Crystal & System & Method & Average DOS within approximately ±0.4 eV of the Fermi level [states/eV per atom] \\
\hline
CrB-type scandium monosilicide & Ru at the Si position, 1 in 14 & hybrid DFT (HSE06) & 0.445 \\